First-principles data

Calculations on NaHg (space group I4/mmm) (wavelength: 800, thickness: 10) with GGA-PBEsol yield a polarization contrast in reflectance at 800 nm of 5 points.